According to HSE06 hybrid DFT, Ta2Nb4C3N3 (space group P3m1) has a heat of formation of -0.94 eV per atom.

At the DFT-LDA level, AlGa3Se4 (space group C2) shows a heat of formation of -0.50 eV per atom.

According to MACE-MPA-0 (machine-learned potential), LaY2Au2Zn (space group I4mm, #107) has a B0 of 66 GPa.

At the PET-OMat-S (machine-learned potential) level, Fe3GaAl2 (space group P4/mmm, #123) (-2.4% biaxial strain in the (001) plane) shows a minimum optical phonon frequency ω_min at the Γ point (imaginary modes negative) of 125.8 cm^-1.

According to TM, RbCsAg3AuP2 (space group Cm, #8) has a heat of formation of -0.07 eV per atom.

According to optPBE-vdW, AgZn4Al2 (space group C2/m) (on the lattice of MgZn4Al2) (remark: doubtful) has a DOS within ~0.2 eV of EF of 0.340 states/eV per atom.

According to r²SCAN+rVV10, Rh2LiSi2 (space group P4/mbm, #127) has a heat of formation of -0.77 eV per atom.

According to rev-vdW-DF2, Ta3VC2 (space group Pm) (on the lattice of Ta3NbC2) has a DOS within ~0.2 eV of EF of 0.350 states/eV per atom.

According to r2SCAN meta-GGA, PtTe2 (space group Fd-3m, #227) (remark: without LO-TO splitting) has a top zone-centre optical mode of 178 cm^-1.

At the HSE06 hybrid DFT level, BaTiP2 (space group C2/m, #12) shows a volume per atom of 22.5 Å^3/atom.

At the rMS-RPBEl level, Rh8CuAu (space group P4/m, #83) shows a heat of formation of 0.08 eV per atom.

According to Hartree-Fock, NaSbSe2 (space group R-3m, #166) (-1.5% biaxial strain in the (11-20) plane) has a ΔE vs. the undeformed cell of 3.191 meV/atom and a mean in-plane stress (negative in compression) of -1.253 GPa.

At the r2SCAN meta-GGA level, Zr2Ag3 (space group P4/nmm, #129) shows a volume per atom of 19.3 Å^3/atom.

At the r2SCAN meta-GGA level, η-AuSn4 (space group Ccce, #68) (-1.6% biaxial strain in the (010) plane) shows a DOS within ~0.2 eV of EF of 0.404 states/eV per atom and a mean in-plane stress (negative in compression) of -1.707 GPa.

According to GGA-PBEsol, Mg2TaN3 (space group C2/c, #15) has a hole effective mass (harmonic mean over directions) of 0.594 m_0, an arithmetic mean of the Voigt and Reuss shear moduli of 73.09 GPa, a VRH-averaged elastic modulus E of 189.2 GPa, a Poisson's ratio (Hill) of 0.295, a longitudinal wave speed cL in a polycrystal of 6.384 km s⁻¹ and a polycrystalline transverse sound velocity of 3.445 km s⁻¹.

At the TM level, Mg4TiAg (space group P4/mmm, #123) shows a heat of formation of 0.02 eV per atom.